{"formula": "bare β-Ga2O3(010)", "case": "surface Ga atom (bonded to 3 O, and to S of the adsorbate; 0.1 Å below the adsorbate-free surface's top heavy atom) beside intact adsorbed EtSH, coverage 0.73 per nm²", "xc": "r2SCAN ΔSCF on r2SCAN+rVV10 geometries", "remark": "its lab check passed, but had no case like this; the surface is metastable, as it has a lower form; its calibration, in a metal, may not carry over; at best metastable, as a reacted form is lower", "binding energy Eb of the gallium 2p3/2 level with respect to the vacuum level of the surface without adsorbates (calibrated to one measured line) [eV]": 1122.94}